Crystal & Case & Method & Remark & Result \\
\hline
6-cation-layer free-standing (10-10) slab of hexagonal wurtzite GaN (P63mc) & p(2×1), clean surfaces, 1 Al on Ga sites per 33 Å², dopants in the central layers & PBEsol on r²SCAN+rVV10 geometries & not checked against measurements & solution energy (taking up wurtzite AlN and giving off wurtzite GaN) 0.037 eV per Al; unsigned change in vacuum-level step relative to the undoped film 0.01 eV \\
a free-standing (111) film of 6 cation layers cut from polar orthorhombic (Pca21) HfO2 & polar axis c, 1×2 cell, with 2 × (OH⁻ added on the positive face and H⁺ added on the negative face), doped with 2 Al for Hf and 1 O vacancy per 90 Å² cell, dopants in the outermost cation layer at the polarization's positive face & r²SCAN+rVV10 & not checked against measurements; includes a lasting rearrangement of the host & E_sol(Al) w.r.t. α-Al₂O₃ and monoclinic HfO2 0.349 eV per Al \\
a free-standing (001) film of 6 cation layers cut from polar orthorhombic (Pca21) ZrO2 & polar axis c, 1×2 cell, with 2 × (OH⁻ added on the positive face and H⁺ added on the negative face), doped with 1 Al for Zr and 1 F for O per 53 Å² cell, dopants in the outermost cation layer at the polarization's negative face & LDA on r²SCAN+rVV10 geometries & not checked against measurements & Al solution energy with corundum Al2O3 and HF as sources and monoclinic ZrO2 and H2O as sinks -1.372 eV per Al \\